First-principles data

Pd2AuF8 [C2/m] by r2SCAN and HSE06 -> high-frequency dielectric constant 4.52, ionic dielectric constant ε_ion 2.21, refractive index 2.13, optical birefringence 0.242, optical reflectivity at photon energies below Eg 0.130, electronic polarizability 20.3 Å³ per formula unit
YAgSn2Se4 [P2/m] by r2SCAN and r2SCAN+rVV10 (remark: has imaginary modes) -> high-frequency dielectric constant 13.1, refractive index 3.62, optical birefringence 0.156, optical reflectivity at photon energies below Eg 0.322, electronic polarizability 38.9 Å³ per formula unit, ωLO,max 201 cm-1
Li2TeS3 [P21/c] by HSE06 hybrid DFT -> high-frequency dielectric constant 6.42, refractive index 2.53, optical birefringence 0.335, optical reflectivity at photon energies below Eg 0.188, electronic polarizability 19.0 Å³ per formula unit
PbZr3O8 [I-42m] by r2SCAN meta-GGA -> high-frequency dielectric constant 5.50, ionic dielectric constant ε_ion 68.9, refractive index 2.34, optical birefringence 0.156, optical reflectivity at photon energies below Eg 0.162, electronic polarizability 20.2 Å³ per formula unit
TbCoO3 [Pnma] by r2SCAN+U -> high-frequency dielectric constant 6.52, ionic dielectric constant ε_ion 9.17, refractive index 2.55, optical birefringence 0.059, optical reflectivity at photon energies below Eg 0.191, electronic polarizability 7.96 Å³ per formula unit
Ca6VO8 [I4/mmm] by HSE06 hybrid DFT -> high-frequency dielectric constant 3.43, refractive index 1.85, optical birefringence 0.012, optical reflectivity at photon energies below Eg 0.089, electronic polarizability 22.2 Å³ per formula unit
BaCuSi4O10 [P4/ncc] by HSE06 hybrid DFT -> high-frequency dielectric constant 2.57, refractive index 1.60, optical birefringence 0.041, optical reflectivity at photon energies below Eg 0.054, electronic polarizability 18.5 Å³ per formula unit; vs experiment: refractive index 1.593 (at 589 nm, least principal value)
Ge2OF2 [C2/m] by r2SCAN and r2SCAN+rVV10 (remark: has imaginary modes) -> high-frequency dielectric constant 3.68, refractive index 1.92, optical birefringence 0.091, optical reflectivity at photon energies below Eg 0.099, electronic polarizability 8.89 Å³ per formula unit, ωLO,max 678 cm-1
KCaBe2(BO3)2F [P-31c] by HSE06 hybrid DFT -> high-frequency dielectric constant 2.51, refractive index 1.58, optical birefringence 0.074, optical reflectivity at photon energies below Eg 0.051, electronic polarizability 11.2 Å³ per formula unit
C3S (Ca3SiO5) [P63mc] by r2SCAN meta-GGA -> high-frequency dielectric constant 3.01, ionic dielectric constant ε_ion 6.98, refractive index 1.73, optical birefringence 0.003, optical reflectivity at photon energies below Eg 0.072, electronic polarizability 11.7 Å³ per formula unit; vs experiment: Ca3SiO5 (alite): refractive index 1.718 (at 589 nm); Ca3SiO5 (hatrurite, R3m): size of the birefringence 0.006 (at 589 nm, approximate value, natural mineral)
KAlH4P4O14 [P-1] by r2SCAN and r2SCAN+rVV10 -> high-frequency dielectric constant 2.42, ionic dielectric constant ε_ion 2.86, refractive index 1.55, optical birefringence 0.051, optical reflectivity at photon energies below Eg 0.047, electronic polarizability 20.0 Å³ per formula unit
AgFeV2O7 [P-1] by HSE06 hybrid DFT -> high-frequency dielectric constant 4.68, refractive index 2.16, optical birefringence 0.082, optical reflectivity at photon energies below Eg 0.135, electronic polarizability 18.6 Å³ per formula unit
BiGaGeO5 [C2/c] by HSE06 hybrid DFT -> high-frequency dielectric constant 4.38, refractive index 2.09, optical birefringence 0.062, optical reflectivity at photon energies below Eg 0.125, electronic polarizability 12.4 Å³ per formula unit
CsH3P2O6 [P-1] by r2SCAN meta-GGA -> high-frequency dielectric constant 2.40, ionic dielectric constant ε_ion 5.52, refractive index 1.55, optical birefringence 0.026, optical reflectivity at photon energies below Eg 0.046, electronic polarizability 13.0 Å³ per formula unit
Sr2CaTe3 [Immm] by r2SCAN and r2SCAN+rVV10 -> high-frequency dielectric constant 5.55, ionic dielectric constant ε_ion 5.26, refractive index 2.36, optical birefringence 0.001, optical reflectivity at photon energies below Eg 0.163, electronic polarizability 30.5 Å³ per formula unit
MgRuF6 [P-31c] by HSE06 hybrid DFT -> high-frequency dielectric constant 2.43, refractive index 1.56, optical birefringence 0.015, optical reflectivity at photon energies below Eg 0.048, electronic polarizability 7.47 Å³ per formula unit